formula & system & method & remark & BE(Cl 2p3/2) relative to E$_{vac}$ of the surface prior to adsorption (single-line experimental calibration) [eV] \\
\hline
clean α-Al$_{2}$O$_{3}$(0001) slab & Cl atom (in Cl3Si; bonded to Si, and to Al of the surface) of reacted SiCl4 (split into Cl3Si (on Al and O) and Cl (on Al)), coverage 0.73 per nm² & PBEsol ΔSCF on r2SCAN+rVV10 geometries & its lab check passed, but had no case like this; other products may be lower & 205.82 \\